DFT results

Si₂Ge≡Si• centre near the interface of SiO$_2$ on Si$_{0.5}$Ge$_{0.5}$(001) pseudomorphically strained to Si, 0.8 Å into the Si0.5Ge0.5 from interface 2, total charge +1, reaction: Si-H + H on an anion → bare Si + H2; DFT (r2SCAN) (remark: one path at one site in one model; the same calculation in HSE06 missed its lab check); energy of the transition state relative to the neutral dangling bond alone, H2 in the gas and a hole at the valence edge of Si0.5Ge0.5 1.06 eV; energy of the final state relative to the neutral dangling bond alone, H2 in the gas and a hole at the valence edge of Si0.5Ge0.5 0.69 eV